Calculated properties

crystal; symmetry; case; method; remark; result
hydrogen-passivated Si(100)-2×1 surface with a single H on every dimer atom; -; Nb atom (bonded to H and 5 Cl) of intact adsorbed NbCl5, surface coverage 0.85 nm⁻²; r2SCAN on r2SCAN+rVV10 geometries; -; Bader charge of Nb (ground state) 2.35 e
Nb single atom + V_S(top) in free-standing 1H-WS2 monolayer; -; in its adsorbed configuration, reached from the upper face; r2SCAN+rVV10; -; "Bader charge of Nb 0.92 e; Hirshfeld moment of Nb 0.90 μB; net spin moment 1 μB; shortest Nb-W distance 2.64 Å; shortest Nb-S distance 2.73 Å"
single Nb adatom on a free-standing pristine 1H-TaS2 monolayer; -; as adsorbed; rev-vdW-DF2; -; "Bader charge of Nb 1.17 e; Hirshfeld moment of Nb 0.00 μB; net spin moment 0 μB; shortest Nb-S distance 2.28 Å; shortest Nb-Ta distance 2.95 Å"
rutile SnO2; P42/mnm, no. 136; niobium substituting for tin next to zinc substituting for tin, charge -1, atom: Nb with 6 O at 1.87 to 2.11 Å, part of the defect; r2SCAN; -; Bader charge of Nb (ground state) 2.86 e
Au; Fm-3m, no. 225; Au-site Nb at the (111) ISF; r2SCAN; -; "Bader charge of Nb (on the site nearest the fault plane) 1.58 e; distance from Nb to its nearest atom (on the site nearest the fault plane) 2.88 Å; Bader charge of Nb (far from the fault) 1.57 e; distance from Nb to its nearest atom (far from the fault) 2.88 Å; relaxation volume (far from the fault) 0.3 Å³"
Nb interstitial in a-Ti42C17N41; -; geometry-optimized from the largest cavities, site average; r2SCAN; a learned potential made the glass; "Bader charge of Nb (at the easiest hop's saddle) 1.67 e; Bader volume of Nb (at the easiest hop's saddle) 13.4 Å³; magnetic moment of Nb (at the easiest hop's saddle) 0.0 μB; distance from Nb to its nearest atom (at the easiest hop's saddle) 2.06 Å"
Nb single atom on defective free-standing 1H-WSe2 monolayer with one missing W atom; -; in its adsorbed configuration, reached from the upper face; r2SCAN+rVV10; -; "Bader charge of Nb 1.23 e; Hirshfeld moment of Nb 1.80 μB; net spin moment 1 μB; shortest Nb-Se distance 2.40 Å"
Mo; Im-3m; Nb on Mo's site; r2SCAN; -; "Bader charge of Nb 0.69 e; magnetic moment of Nb 0.0 μB; relaxation volume 2.0 Å³; shortest Nb-Mo distance 2.75 Å"
Ru; Fm-3m, no. 225; Nb_Ru at the (111) CTB; r2SCAN; -; "Bader charge of Nb (on the site nearest the fault plane) 1.32 e; distance from Nb to its nearest atom (on the site nearest the fault plane) 2.696 Å; Bader charge of Nb (far from the fault) 1.31 e; distance from Nb to its nearest atom (far from the fault) 2.714 Å; relaxation volume (far from the fault) 4.2 Å³"
one Nb atom on unsupported monolayer h-BN with one missing N atom; -; adsorption minimum, atom coming from beneath the sheet; r2SCAN+rVV10; -; "Bader charge of Nb 0.60 e; Hirshfeld moment of Nb 1.51 μB; net spin moment 2 μB; shortest Nb-B distance 2.19 Å"
NiAl; Pm-3m, no. 221; niobium on an aluminum site at an antiphase domain boundary lying on (110), 1/2[1-11] translation, with the structure then moved off ideal parallel to the fault plane; r2SCAN; -; "Bader charge of Nb (on the site nearest the fault plane) 0.94 e; distance from Nb to its nearest atom (on the site nearest the fault plane) 2.481 Å; Bader charge of Nb (far from the fault) 1.10 e; distance from Nb to its nearest atom (far from the fault) 2.508 Å; relaxation volume (far from the fault) 7.1 Å³"
Ag; Fm-3m; Nb on Ag's site at the coherent twin boundary on (111); r2SCAN; -; "Bader charge of Nb (on the site nearest the fault plane) 1.07 e; distance from Nb to its nearest atom (on the site nearest the fault plane) 2.909 Å; Bader charge of Nb (far from the fault) 1.08 e; distance from Nb to its nearest atom (far from the fault) 2.909 Å; relaxation volume (far from the fault) 1.7 Å³"
Nb adatom on free-standing graphene with a tetravacancy (one C and its three nearest neighbours removed); -; as adsorbed; r2SCAN+rVV10; -; "Bader charge of Nb 1.67 e; shortest Nb-C distance 2.12 Å"
TiN; Fm-3m; Nb on Ti's site at the coherent twin boundary through the cations on (111); r2SCAN; -; "Bader charge of Nb (on the site nearest the fault plane) 1.70 e; distance from Nb to its nearest atom (on the site nearest the fault plane) 2.178 Å; Bader charge of Nb (far from the fault) 1.90 e; distance from Nb to its nearest atom (far from the fault) 2.162 Å; relaxation volume (far from the fault) 2.7 Å³"
Al3Sc; Pm-3m, no. 221; niobium substituting for aluminum; r2SCAN; -; "Bader charge of Nb -0.41 e; magnetic moment of Nb 0.0 μB; relaxation volume 7.6 Å³; shortest Nb-Al distance 2.82 Å; shortest Nb-Sc distance 2.95 Å"
Rh; Fm-3m; Nb on Rh's site at the top of the slip by 1/6[11-2] on (111); r2SCAN; -; "Bader charge of Nb (on the site nearest the fault plane) 1.50 e; distance from Nb to its nearest atom (on the site nearest the fault plane) 2.63 Å; Bader charge of Nb (far from the fault) 1.51 e; distance from Nb to its nearest atom (far from the fault) 2.682 Å; relaxation volume (far from the fault) 3.4 Å³"
Nb single atom on defective free-standing 1H-MoSe2 monolayer with one missing Mo atom; -; as adsorbed; r2SCAN+rVV10; -; "Bader charge of Nb 1.52 e; Hirshfeld moment of Nb 0.08 μB; net spin moment 1 μB; shortest Nb-Se distance 2.56 Å; shortest Nb-Mo distance 3.29 Å"